First-principles data

crystal & space group & system & functional & remark & result \\
\hline
VTe2H & R3m & - & rVV10 & - & mean atomic volume 19.4 Å³/atom \\
ordered Sn0.125Si0.875C & Fmm2 & - & GFN1-xTB (tight binding) & - & calculated largest gap near E_F 1.934 eV; calculated energy gap between occupied and unoccupied states 1.934 eV \\
Mg3ZnO4 & Imm2 & (100) surface, 8.7 Å film & HISS & - & calculated bandgap 4.70 eV \\
Rb2CuAuCl6 & I4/mmm & - & r²SCAN & - & lattice parameter a 7.075 Å; cell parameter along the c axis 10.63 Å \\
Pd3AgSe6 & R3 & - & N12 & doubtful & average DOS within approximately ±0.4 eV of the Fermi level 0.493 states/eV per atom \\
Ta5Se2 & - & nanosheet & MS0 & - & vacuum work function 3.87 eV \\
(110)-oriented Zr4CoAg surface & P4/mmm & 9.0 Å film & GGA-PBEsol & - & magnetic moment 0.00 μB per atom \\
Hg2Zn2S3Te & Pm & Al_Zn defect (site 2 of 4), 1 in 8 & r²SCAN & - & ΔE_sub 0.06 eV \\